Computed values

trigonal In3TiSe3S2 [P-3, #147] by DFT-HSE06 → calculated direct band gap 0.53 eV
Mo7S13 [Pmn21] by DFT-HSE06 → calculated direct band gap 0.49 eV
trigonal GaCl3 [P-31m, #162] by r²SCAN+rVV10 → calculated direct band gap 4.30 eV
AgTaO3 [R-3] by DFT-HSE06 → calculated direct band gap 4.01 eV, calculated band gap in the presence of spin-orbit coupling 3.91 eV
triclinic Y4Mg4ON2Se5BrF [P-1, #2] by DFT-HSE06 → calculated direct band gap 3.61 eV
Cs3Tb2Te2BrCl4 [Pmmn] by DFT-HSE06 (remark: 4f levels left out) → calculated direct band gap 2.69 eV
trigonal CsKGa2O(BO3)2 [P-31c, #163] by DFT-HSE06 → calculated direct band gap 5.68 eV
cubic TlPaO3 [Pm-3m, #221] by DFT-HSE06 → calculated direct band gap 4.19 eV